DFT results

compound & symmetry & theory & result & observed \\
\hline
Co2FeGa & Fm-3m & r2SCAN meta-GGA & density ρ 8.88 g/cc; formation energy ΔEcp relative to the most competing phases -14 meV per atom; E_coh 4.48 eV atom⁻¹; Fermi-level density of states 0.34 per eV per atom & - \\
Mg2CuGa4 & P4/mmm & r2SCAN meta-GGA & density ρ 5.44 g/cc; formation energy ΔEcp relative to the most competing phases 114 meV per atom; E_coh 2.72 eV atom⁻¹; Fermi-level density of states 0.28 per eV per atom & - \\
LuReN2 & I-42d & r2SCAN meta-GGA & density ρ 12.72 g/cc; formation energy ΔEcp relative to the most competing phases 572 meV per atom; E_coh 5.86 eV atom⁻¹; Fermi-level density of states 0.49 per eV per atom & - \\
Sc8Hf3TaN12 & C2/m & r2SCAN meta-GGA & density ρ 7.62 g/cc; formation energy ΔEcp relative to the most competing phases 26 meV per atom; E_coh 6.96 eV atom⁻¹; Fermi-level density of states 0.22 per eV per atom & - \\
BeTiBO4 & Aea2 & r²SCAN+U & density ρ 3.47 g/cc & - \\
Rb2CdZn2GeTe6 & C2/c & r2SCAN meta-GGA & density ρ 4.79 g/cc; formation energy ΔEcp relative to the most competing phases 16 meV per atom; E_coh 2.59 eV atom⁻¹ & - \\
SrTaN2 & R-3m & r2SCAN meta-GGA & density ρ 9.34 g/cc; formation energy ΔEcp relative to the most competing phases 143 meV per atom; Fermi-level density of states 0.34 per eV per atom & - \\
Ca2AsI & R-3m & r²SCAN+rVV10 & density ρ 3.85 g/cc; formation energy ΔEcp relative to the most competing phases -42 meV per atom; E_coh 3.89 eV atom⁻¹ & - \\
Fe2Pd & I4/mmm & r2SCAN meta-GGA & density ρ 9.15 g/cc; formation energy ΔEcp relative to the most competing phases 45 meV per atom; E_coh 4.52 eV atom⁻¹; Fermi-level density of states 0.81 per eV per atom & - \\
BNH2 & Pmma & r²SCAN+rVV10 & density ρ 1.30 g/cc; formation energy ΔEcp relative to the most competing phases 123 meV per atom; E_coh 4.53 eV atom⁻¹ & BNH2 (tetragonal, P41212): density = 1.115 g/cm³ (115 K, calculated from lattice parameters) \\
In3As2P & I-4m2 & r²SCAN+rVV10 & density ρ 5.34 g/cc; formation energy ΔEcp relative to the most competing phases 4 meV per atom; E_coh 3.29 eV atom⁻¹ & - \\
Cd5P2I4 & P31m & r²SCAN+rVV10 & density ρ 4.99 g/cc; formation energy ΔEcp relative to the most competing phases 11 meV per atom; E_coh 2.23 eV atom⁻¹ & - \\
Cs3Al3OSe4S & P-1 & r2SCAN meta-GGA & density ρ 3.57 g/cc; E_coh 4.02 eV atom⁻¹ & - \\
Al5Sb3Te3 & Pmm2 & r²SCAN+rVV10 & density ρ 4.36 g/cc; formation energy ΔEcp relative to the most competing phases 7 meV per atom; E_coh 3.51 eV atom⁻¹ & - \\
AuAlTe2 & I-42d & r²SCAN+rVV10 & density ρ 6.73 g/cc; formation energy ΔEcp relative to the most competing phases 47 meV per atom; E_coh 3.44 eV atom⁻¹ & - \\
PbVO3 & P21/m & r²SCAN+U & density ρ 6.82 g/cc & - \\